First-principles data

[Boltzmann equation in r2SCAN, with K's mass set to 132.9] K₂Sb₄O₁₁ in C2/m, temperature: 300, mass of: K, mass: 132.9: mean lattice thermal conductivity at 300 K by the Boltzmann equation in r2SCAN, with one element's mass changed = 1.16 W/(m K), lattice thermal conductivity in its best direction at 300 K by the Boltzmann equation in r2SCAN, with one element's mass changed = 1.34 W/(m K), lattice thermal conductivity in its worst direction at 300 K by the Boltzmann equation in r2SCAN, with one element's mass changed = 0.81 W/(m K), ratio of the best direction's lattice thermal conductivity to the worst's at 300 K by the Boltzmann equation in r2SCAN, with one element's mass changed = 1.67, mean lattice thermal conductivity with one isotope of each element at 300 K by the Boltzmann equation in r2SCAN, with one element's mass changed = 1.17 W/(m K), mean width of the phonons, as a share of their frequency, at 300 K by the Boltzmann equation in r2SCAN, with one element's mass changed = 5.53 %
[ensemble Monte Carlo (on r2SCAN's valleys corrected by HSE06)] Li2HfN2 in P-3m1: electron mobility along the field by Monte Carlo = 68 cm²/(V s), mean energy of electrons at 300 kV/cm = 0.059 eV, mean velocity of electrons over their first 50 nm at 300 kV/cm = 0.91 10⁷ cm/s, drift velocity of electrons at 300 kV/cm = 0.93 10⁷ cm/s
[Boltzmann equation in r2SCAN] CaP in P6̄2m: share of the lattice thermal conductivity that is tunnelling between modes at 300 K by the Boltzmann equation in r2SCAN = 4.36 %, ratio of the best direction's lattice thermal conductivity to the worst's at 300 K by the Boltzmann equation in r2SCAN = 1.07, lattice thermal conductivity in its worst direction at 300 K by the Boltzmann equation in r2SCAN = 8.36 W/(m K), mean width of the phonons, as a share of their frequency, at 300 K by the Boltzmann equation in r2SCAN = 1.14 %, mean lattice thermal conductivity in r2SCAN at 300 K = 8.56 W/(m K)
[r2SCAN+rVV10] AlCd₂CuTe₄ in I4̄2m, temperature: 300, grain: 50: lattice thermal conductivity along c at 300 K by the Boltzmann equation in r2SCAN = 3.68 W/(m K), share of the lattice thermal conductivity in r2SCAN with dispersion forces at 300 K that is left in grains of 50 nm = 40.8 %
[Boltzmann equation in the hybrid HSE06] Mo₂Zn₃O₉ in P2₁/m: mean width of the phonons, as a share of their frequency, at 300 K by the Boltzmann equation in HSE06 = 13.88 %
[at 0 K, r2SCAN] Be₂PN₃ in Cmc2₁: largest clamped Pockels coefficient r = 0.81 pm/V, largest clamped n³r over the permittivity along the field = 0.81 pm/V, clamped n³r in the best direction = 7.64 pm/V
[Boltzmann equation in r2SCAN] Ga2SnTe in I-42d: share of the lattice thermal conductivity that is tunnelling between modes at 300 K by the Boltzmann equation in r2SCAN = 1.45 %, ratio of the best direction's lattice thermal conductivity to the worst's at 300 K by the Boltzmann equation in r2SCAN = 1.12, lattice thermal conductivity in r2SCAN at 300 K in the worst direction = 8.20 W/(m K), mean width of the phonons, as a share of their frequency, at 300 K by the Boltzmann equation in r2SCAN = 1.14 %, mean lattice thermal conductivity at 300 K by the Boltzmann equation in r2SCAN = 8.88 W/(m K)
[HSE06+D3] CsCrO3F in Cc: net moment = 0.00 μB per atom
[the Bethe-Salpeter equation (on r2SCAN's bands)] layered Ti₃Li₂O₇: binding energy of the lowest singlet exciton by the Bethe-Salpeter equation = 0.870 eV, best-polarised oscillator strength of the first bright exciton = 1.21 per nm³, total oscillator strength of the first bright exciton = 0.40 per nm³, separation of the lowest singlet from the first that isn't dark = 2 meV, height of the first bright exciton above the lowest singlet = 2 meV
[r2SCAN+rVV10] Ag₂S in Cmcm: density = 7.09 g/cm³, energy above competing phases = -46 meV/atom, cohesive energy = 3.25 eV/atom [measured: Ag2S (P21/c): cohesive energy = 3.03 eV per atom (heats of formation); Ag2S (α, monoclinic, P21/c): density = 7.26 g/cm³ (X-ray)]
[r2SCAN] Bi₅O₇I in Ibca: net moment = 0.00 μB per atom
[derived from AMSET without the carriers' screening of phonons (r2SCAN's bands fitted to HSE06's, with spin-orbit coupling), and from the phonons' Boltzmann equation (r2SCAN+rVV10)] spinel In₂HgS₄: peak figure of merit with electrons at 900 K for the lattice scaled from 300 K = 0.382
[Boltzmann equation in r2SCAN+rVV10] ordered CdTe₀.₅Se₀.₅ in P4̄m2: share of the lattice thermal conductivity that is tunnelling between modes at 300 K by the Boltzmann equation in r2SCAN = 1.82 %, ratio of the best direction's lattice thermal conductivity to the worst's at 300 K by the Boltzmann equation in r2SCAN = 1.06, lattice thermal conductivity in its worst direction at 300 K by the Boltzmann equation in r2SCAN = 3.38 W/(m K), mean width of the phonons, as a share of their frequency, at 300 K by the Boltzmann equation in r2SCAN = 3.05 %, mean lattice thermal conductivity in r2SCAN with dispersion forces at 300 K = 3.51 W/(m K)
[r2SCAN+rVV10] eta-Zn₂Mg: net moment = 0.00 μB per atom
[LDA] Fe₂MnGe₃ in Cmmm, compare: mixture: volume in LDA = 13.60 Å³ per atom, formation energy in LDA = -0.149 eV per atom, largest moment on an atom in LDA = 1.56 μB
[HSE06] PtTl₂Cl₆ in Fm3̄m: calculated least direct gap = 2.60 eV, calculated band gap with spin-orbit coupling = 2.56 eV
[r2SCAN] Mn3Ni7Ge2 in I4/mmm: shear modulus = 65 GPa, Young's modulus = 173 GPa
[r2SCAN] Cd₂Th₃C(210) slab in P4₁32: work function = 3.02 eV
[r2SCAN] CoHf₃Ge₃ in C2/m: energy of formation = -0.66 eV per atom
[r2SCAN] Ni₂Y₃Ge₃ in Cmcm: bulk modulus = 102 GPa
[HSE06] ordered InTe₀.₅S₀.₅ in P3m1: calculated band gap = 1.14 eV
[Boltzmann equation in r2SCAN+rVV10] spinel Mg₂GeO₄: share of the lattice thermal conductivity that is tunnelling between modes at 300 K by the Boltzmann equation in r2SCAN = 1.90 %, ratio of the best direction's lattice thermal conductivity to the worst's at 300 K by the Boltzmann equation in r2SCAN = 1.00, lattice thermal conductivity in its worst direction at 300 K by the Boltzmann equation in r2SCAN = 37.02 W/(m K), mean width of the phonons, as a share of their frequency, at 300 K by the Boltzmann equation in r2SCAN = 0.71 %, mean lattice thermal conductivity at 300 K by the Boltzmann equation in r2SCAN = 37.02 W/(m K)
[r2SCAN+rVV10] kesterite ZnCu₂GeTe₄: free path beyond which half of the heat is carried at 300 K by the Boltzmann equation in r2SCAN = 151.6 nm, share of the heat-carrying phonons' scattering that is by four-phonon collisions at 300 K by the Boltzmann equation in r2SCAN = 16.0 %
[r2SCAN] YCu3O4 in Pm-3n: net moment = 0.00 μB per atom
[HSE06] Mg6TiO8 in Fm-3m: calculated band gap = 5.47 eV
[HSE06] Mg2ZnSe2S in Cmc21: calculated least direct gap = 3.50 eV, density = 3.50 g/cm³, energy above competing phases = 26 meV/atom
[r2SCAN] CuZn2GaS4 in I-42m: lattice thermal conductivity in its best direction at 300 K by the Boltzmann equation in r2SCAN = 16.61 W/(m K)
[Boltzmann equation in the hybrid HSE06] Cu2HgSiTe2Se2 in C2: share of the lattice thermal conductivity that is tunnelling between modes at 300 K by the Boltzmann equation in HSE06 = 5.29 %, ratio of the best direction's lattice thermal conductivity to the worst's at 300 K by the Boltzmann equation in HSE06 = 1.31, lattice thermal conductivity in its worst direction at 300 K by the Boltzmann equation in HSE06 = 1.36 W/(m K), mean width of the phonons, as a share of their frequency, at 300 K by the Boltzmann equation in HSE06 = 3.38 %, mean lattice thermal conductivity in HSE06 at 300 K = 1.62 W/(m K)
[r2SCAN] Y2Se2S in Immm: energy of formation = -2.24 eV per atom
[r2SCAN] CrTa₂B₂ in P4/mbm: net moment = 0.00 μB per atom
[r2SCAN+rVV10] Cu₂AsS₄ in I4̄2m: width of the hyperbolic range of photon energy = 0.00 eV, chroma C* = 13, lightness L* = 52, redness a* = 12, yellowness b* = -6, least plasma energy over polarisations = 2.44 eV
[r2SCAN] Ni₃Ti₄ in R3̄: net moment = 0.00 μB per atom